Calculated properties

DFT-HSE06 predicts that substitutional antimony on the hafnium site in ordered Hf0.5Zr0.5O2 (Pc, no. 7) (polar orthorhombic phase, Hf and Zr in alternate (001) planes, charge 0, spin 1/2, about C1 symmetry, nucleus: Zr with 7 O at 2.05 to 2.31 Å, 3.6 Å from the atom with the most spin) (remark: this charge is never the stable one; the isotropic part is numerically unsure by about 3 MHz; the isotropic part lacks core polarization) has a ⁹¹Zr principal hyperfine coupling constant of smallest magnitude of 2.95 MHz, a ⁹¹Zr hyperfine interaction tensor eigenvalue of second-largest magnitude of 3.49 MHz and a ⁹¹Zr hyperfine interaction tensor eigenvalue of greatest magnitude of 3.94 MHz.
DFT-HSE06 gives a defect pair of substitutional barium on the hafnium site and substitutional zirconium on the hafnium site in monoclinic HfO2 (P2_1/c, no. 14) (charge -1, spin 1/2, about C1 symmetry, nucleus: Zr with 7 O at 1.93 to 2.28 Å, part of the defect, 4.68 Å from the atom with the most spin) (remark: this charge is never the stable one; the isotropic part is numerically unsure by about 3 MHz; the isotropic part lacks core polarization) a ⁹¹Zr principal hyperfine coupling constant of smallest magnitude of -0.02 MHz, a ⁹¹Zr hyperfine interaction tensor eigenvalue of second-largest magnitude of 0.20 MHz and a ⁹¹Zr hyperfine interaction tensor eigenvalue of greatest magnitude of 0.24 MHz.
DFT-HSE06 predicts that a defect pair of substitutional hafnium on the zirconium site and substitutional titanium on the zirconium site in baddeleyite (ZrO2) (charge -2, spin 1, about C1 symmetry, nucleus: Zr with 7 O at 1.98 to 2.32 Å, 3.93 Å from the atom with the most spin) (remark: hardly checked against measurements for such a metal; the isotropic part is numerically unsure by about 3 MHz; the isotropic part lacks core polarization) has a ⁹¹Zr principal hyperfine coupling constant of smallest magnitude of 0.69 MHz, a ⁹¹Zr hyperfine interaction tensor eigenvalue of second-largest magnitude of 0.96 MHz and a ⁹¹Zr hyperfine interaction tensor eigenvalue of greatest magnitude of 1.92 MHz.
DFT-HSE06 predicts that a defect pair of substitutional fluorine on the oxygen site and substitutional zirconium on the aluminum site in sapphire (Al2O3) (charge -1, spin 1/2, about C1 symmetry, nucleus: Zr with 5 O at 2.06 to 2.37 Å and 1 F at 2.11 Å, part of the defect and with the most spin) (remark: hardly checked against measurements for such a metal; much of the isotropic part may be the PAW potential's error; the isotropic part is numerically unsure by about 3 MHz; the orbital term is left out, and may be large; the isotropic part lacks core polarization) has a ⁹¹Zr principal hyperfine coupling constant of smallest magnitude of 5.61 MHz, a ⁹¹Zr hyperfine interaction tensor eigenvalue of second-largest magnitude of 26.8 MHz and a ⁹¹Zr hyperfine interaction tensor eigenvalue of greatest magnitude of 83.5 MHz.